formula & space group & functional & result \\
\hline
triclinic Ga$_4$Ag$_3$ & No. 2 & r2SCAN & ω$_p$ 6.65 eV; root-mean-square Fermi velocity 10.5 ×10⁵ m/s; bulk resistivity × electron mean free path 12.2 ×10⁻¹⁶ Ω m²; lowest free-carrier plasma energy 5.88 eV; maximum plasma frequency 7.06 eV; figure of merit ρλ along the optimal transport axis 10.5 ×10⁻¹⁶ Ω m² \\
monoclinic GaV$_8$C$_4$ & No. 12 & r2SCAN & ω$_p$ 2.34 eV; root-mean-square Fermi velocity 1.84 ×10⁵ m/s; bulk resistivity × electron mean free path 18.0 ×10⁻¹⁶ Ω m²; lowest free-carrier plasma energy 1.83 eV; maximum plasma frequency 2.89 eV; figure of merit ρλ along the optimal transport axis 11.9 ×10⁻¹⁶ Ω m² \\
tetragonal Cr$_2$TiB$_2$ & No. 139 & r2SCAN & ω$_p$ 4.73 eV; root-mean-square Fermi velocity 4.85 ×10⁵ m/s; bulk resistivity × electron mean free path 11.1 ×10⁻¹⁶ Ω m²; lowest free-carrier plasma energy 4.44 eV; maximum plasma frequency 4.87 eV; figure of merit ρλ along the optimal transport axis 10.3 ×10⁻¹⁶ Ω m² \\
tetragonal Rh$_4$NiCa$_2$As$_3$ & No. 115 & r2SCAN & ω$_p$ 3.02 eV; root-mean-square Fermi velocity 3.54 ×10⁵ m/s; bulk resistivity × electron mean free path 20.6 ×10⁻¹⁶ Ω m²; lowest free-carrier plasma energy 2.66 eV; maximum plasma frequency 3.19 eV; figure of merit ρλ along the optimal transport axis 18.4 ×10⁻¹⁶ Ω m² \\
hexagonal GaZnHf & No. 187 & r2SCAN & ω$_p$ 4.38 eV; root-mean-square Fermi velocity 6.01 ×10⁵ m/s; bulk resistivity × electron mean free path 16.6 ×10⁻¹⁶ Ω m²; lowest free-carrier plasma energy 3.46 eV; maximum plasma frequency 5.80 eV; figure of merit ρλ along the optimal transport axis 10.5 ×10⁻¹⁶ Ω m² \\
tetragonal Bi$_2$PtPd$_9$ & No. 123 & r2SCAN & ω$_p$ 2.52 eV; root-mean-square Fermi velocity 2.65 ×10⁵ m/s; bulk resistivity × electron mean free path 23.9 ×10⁻¹⁶ Ω m²; lowest free-carrier plasma energy 2.41 eV; maximum plasma frequency 2.73 eV; figure of merit ρλ along the optimal transport axis 20.7 ×10⁻¹⁶ Ω m² \\
monoclinic NiSe$_4$ & No. 14 & r2SCAN+rVV10 & ω$_p$ 2.57 eV; root-mean-square Fermi velocity 3.30 ×10⁵ m/s; bulk resistivity × electron mean free path 26.7 ×10⁻¹⁶ Ω m²; lowest free-carrier plasma energy 1.63 eV; maximum plasma frequency 3.08 eV; figure of merit ρλ along the optimal transport axis 18.6 ×10⁻¹⁶ Ω m² \\
hexagonal Ir$_3$BaSi$_2$ & No. 191 & r2SCAN & ω$_p$ 5.08 eV; root-mean-square Fermi velocity 7.44 ×10⁵ m/s; bulk resistivity × electron mean free path 16.1 ×10⁻¹⁶ Ω m²; lowest free-carrier plasma energy 2.92 eV; maximum plasma frequency 7.76 eV; figure of merit ρλ along the optimal transport axis 7.76 ×10⁻¹⁶ Ω m² \\
tetragonal Zn$_4$AuNi$_5$ & No. 123 & r2SCAN & ω$_p$ 5.11 eV; root-mean-square Fermi velocity 4.70 ×10⁵ m/s; bulk resistivity × electron mean free path 10.1 ×10⁻¹⁶ Ω m²; lowest free-carrier plasma energy 4.57 eV; maximum plasma frequency 5.36 eV; figure of merit ρλ along the optimal transport axis 8.88 ×10⁻¹⁶ Ω m² \\
monoclinic Pa$_6$C$_5$H & No. 12 & r2SCAN & ω$_p$ 4.28 eV; root-mean-square Fermi velocity 4.25 ×10⁵ m/s; bulk resistivity × electron mean free path 12.1 ×10⁻¹⁶ Ω m²; lowest free-carrier plasma energy 4.12 eV; maximum plasma frequency 4.37 eV; figure of merit ρλ along the optimal transport axis 11.6 ×10⁻¹⁶ Ω m² \\
cubic Ga$_{16}$Rh$_7$Hf$_6$ & No. 225 & r2SCAN & ω$_p$ 2.55 eV; root-mean-square Fermi velocity 2.88 ×10⁵ m/s; bulk resistivity × electron mean free path 23.4 ×10⁻¹⁶ Ω m² \\
tetragonal Zn$_4$PtPd$_3$Sr$_2$ & No. 115 & r2SCAN & ω$_p$ 3.52 eV; root-mean-square Fermi velocity 6.21 ×10⁵ m/s; bulk resistivity × electron mean free path 27.3 ×10⁻¹⁶ Ω m²; lowest free-carrier plasma energy 2.15 eV; maximum plasma frequency 4.04 eV; figure of merit ρλ along the optimal transport axis 21.4 ×10⁻¹⁶ Ω m² \\
Y2MgRu2 & P4/mbm & r2SCAN & ω$_p$ 2.63 eV; root-mean-square Fermi velocity 2.79 ×10⁵ m/s; bulk resistivity × electron mean free path 22.9 ×10⁻¹⁶ Ω m²; lowest free-carrier plasma energy 2.23 eV; maximum plasma frequency 2.81 eV; figure of merit ρλ along the optimal transport axis 19.9 ×10⁻¹⁶ Ω m² \\
tetragonal Zn$_4$Ni$_5$ & No. 139 & r2SCAN & ω$_p$ 3.91 eV; root-mean-square Fermi velocity 3.43 ×10⁵ m/s; bulk resistivity × electron mean free path 12.3 ×10⁻¹⁶ Ω m²; lowest free-carrier plasma energy 3.66 eV; maximum plasma frequency 4.39 eV; figure of merit ρλ along the optimal transport axis 9.67 ×10⁻¹⁶ Ω m² \\
TiFe2P2 & P-3m1 & r2SCAN & ω$_p$ 2.57 eV; root-mean-square Fermi velocity 2.34 ×10⁵ m/s; bulk resistivity × electron mean free path 18.3 ×10⁻¹⁶ Ω m²; lowest free-carrier plasma energy 2.29 eV; maximum plasma frequency 3.06 eV; figure of merit ρλ along the optimal transport axis 13.6 ×10⁻¹⁶ Ω m² \\
monoclinic Th$_2$Ce$_3$O$_9$ & No. 8 & r2SCAN+U & ω$_p$ 0.37 eV; root-mean-square Fermi velocity 0.29 ×10⁵ m/s; bulk resistivity × electron mean free path 140 ×10⁻¹⁶ Ω m²; lowest free-carrier plasma energy 0.08 eV; maximum plasma frequency 0.58 eV; figure of merit ρλ along the optimal transport axis 69.0 ×10⁻¹⁶ Ω m² \\